Ba2ZnWO6 in Fm-3m was studied in hybrid DFT (HSE06), where its computed E_gap equals 4.5 eV. Within r2SCAN+rVV10, ZnGa2SiP4 in No. 26 is found to have a computed E_gap of 1.7 eV. SbAsI6 in No. 146 was studied in hybrid DFT (HSE06), where its computed E_gap equals 2.6 eV. Within hybrid DFT (HSE06), RbAsCl6 in No. 148 is found to have a computed E_gap of 2.5 eV. Within hybrid DFT (HSE06), TaOF3 in No. 63 is found to have a computed E_gap of 4.8 eV. Y7Sc3Ge6 in No. 189 was studied in DFT-PBE, where its computed E_gap equals 0.0 eV. Within r2SCAN+rVV10, Rb3HfSbS2 in No. 8 is found to have a computed E_gap of 0.4 eV. AcCu2Ag3 in No. 191 was studied in DFT (r2SCAN), where its computed E_gap equals 0.0 eV.